First-principles data

crystal & space group & experimental value & functional & remark & formation energy per atom [eV atom⁻¹] \\
\hline
Pb$_3$Cd$_2$Se$_5$ & R-3m, no. 166 & - & optPBE-vdW & doubtful: it includes the strain energy of another functional's geometry & -0.55 \\
Ti$_2$Pt$_3$ & Cmcm, no. 63 & - & PBEsol & - & -0.94 \\
CaGa & Pnma, no. 62 & - & AM05 & doubtful: it includes the strain energy of another functional's geometry & -0.44 \\
CrV$_2$WN$_4$ & P-6m2, no. 187 & - & optB88-vdW & doubtful: it includes the strain energy of another functional's geometry & -0.94 \\
HfFeIr2Co2Ga2 & P-4m2 & - & LDA & - & -0.43 \\
GaSb3S3Te3 & Pm & - & HSE06+D3(BJ) & doubtful: it includes the strain energy of another functional's geometry & -0.22 \\
K$_2$AuCuTe$_2$ & C2/m, no. 12 & - & PET-OMat-S+D3(BJ) (machine-learned potential) & - & -0.53 \\
SrAgO$_2$ & Cmmm, no. 65 & - & r2SCAN & - & -1.63 \\
SrNiPdSi & P-6m2, no. 187 & - & HSE06 & doubtful: it includes the strain energy of another functional's geometry & -0.63 \\
Mg$_2$C$_3$ & Pnnm, no. 58 & formation enthalpy = 79.5 kJ/mol (298 K) & r2SCAN & - & -0.02 \\
Pb$_2$ScBiO$_6$ & Fm-3m, no. 225 & - & r2SCAN & - & -1.77 \\
TlCdCrBr$_6$ & P312, no. 149 & - & HSE06 & doubtful: it includes the strain energy of another functional's geometry & -1.06 \\
In2BiAs & P-4m2 & - & PBEsol & - & -0.03 \\
ordered In$_{0.5}$Ga$_{0.5}$Te & I4/mcm, no. 140 & - & LDA & doubtful: it includes the strain energy of another functional's geometry & -0.26 \\
Pb$_2$FeTaO$_6$ & P4/mmm, no. 123 & - & r2SCAN & not the ground state & -2.04 \\
delafossite CuFeO$_2$ & R-3m, no. 166 & formation enthalpy = -512.9 kJ/mol, or -1.329 eV/atom (298 K) & PBEsol & doubtful: it relaxed to a cell whose proportions differ from the given one's by over 8% & -1.01 \\
BaMgZnGa$_2$ & C2, no. 5 & - & vdW-DF-cx & doubtful: it includes the strain energy of another functional's geometry & -0.39 \\
DyIrAl$_2$ & Cmcm, no. 63 & - & PBEsol & not the ground state & -0.81 \\
AgInZnGeTe4 & I-4 & - & LDA & doubtful: it includes the strain energy of another functional's geometry & -0.04 \\
LiAc$_2$OsSe$_6$ & Fm-3m, no. 225 & - & HSE06 & doubtful: it includes the strain energy of another functional's geometry & -1.08 \\
Hf$_2$PtSi$_2$ & Immm, no. 71 & - & PET-OMat-S (machine-learned potential) & - & -0.95 \\
TiTa$_2$Ge$_2$ & P4/mbm, no. 127 & - & WC & doubtful: it includes the strain energy of another functional's geometry & -0.45 \\
IrInF$_6$ & R-3m, no. 166 & - & r2SCAN & - & -1.97 \\
IrNiCu$_3$Al$_5$ & P4mm, no. 99 & - & HSE06 & - & -0.51 \\